Simulation summary

1. As3 Bi1 Tl4 (space group P-43m): GAM formation energy from the elements 0.22 eV atom⁻¹
2. NiSbTe (space group P3m1): HSE06 (remark: doubtful: it includes the strain energy of another functional's geometry) formation energy from the elements -0.23 eV atom⁻¹
3. Nb3 Se2 (space group I4/mmm): r2SCAN+rVV10 formation energy from the elements -0.72 eV atom⁻¹
4. Ag1 Sb1 Se1 (space group Pmn21): PET-OMat-S (machine-learned potential) formation energy from the elements -0.04 eV atom⁻¹
5. Cu1 Hg2 Sc1 Te4 (space group Cm): r2SCAN formation energy from the elements -0.47 eV atom⁻¹
6. LaSc2In3 (space group P4/mmm): WC formation energy from the elements -0.50 eV atom⁻¹
7. Hf4 Pt1 S6 Se4 (space group P3m1): PET-MAD-S 1.6+D3(BJ) (machine-learned potential) formation energy from the elements -1.51 eV atom⁻¹
8. Br2 Cl2 Li2 Mg1 (space group Cmmm): HSE06 formation energy from the elements -1.82 eV atom⁻¹
9. Br1 Cs1 F2 (space group R-3m): LDA (remark: doubtful: it includes the strain energy of another functional's geometry) formation energy from the elements -2.06 eV atom⁻¹
10. Al1 Na1 S1 Se2 (space group Cm): LDA formation energy from the elements -0.71 eV atom⁻¹
11. Ga1 Ge1 In1 N4 Zn1 (space group Pm): r2SCAN formation energy from the elements -0.26 eV atom⁻¹
12. C1 Ge3 Si1 Sn3 (space group Amm2): HSE06 formation energy from the elements 0.52 eV atom⁻¹